{"compound": "OH-terminated amorphous SiO2 (4.1 OH nm⁻²)", "system": "band of the O-H stretch of weakly hydrogen-bonded OH bonded to Si (one mode per cell) at the reacting site after the step O-H* + O-MoOCl3* → (O)2MoOCl2* + HCl (earlier: MoOCl4 binds at O-H and loses Cl as HCl), cell covering 1.5 square nanometres", "method": "rev-vdW-DF2", "remark": "one small patch, and a learned potential made the glass; the product may have lower forms", "mean length of the bonds involved in the stretch [Å]": 0.985}